Simulation summary

HISS predicts that fluorine incorporated in place of oxygen in the amorphous InGaZnO4 network (parent site O, CN = 4: Zn (1.91 Å), In (2.16, 2.16, 2.29 Å)) (remark: a learned potential made the glass; not checked against measurements; one site in one model) has an incorporation energy of ½F2 into the O vacancy (initial charge 0, final charge +1, Fermi energy at the CBM, negative if exothermic) of -4.53 eV and an incorporation energy of ½F2 into the O vacancy (initial charge +2, final charge +1, Fermi energy at the CBM, negative if exothermic) of -6.09 eV.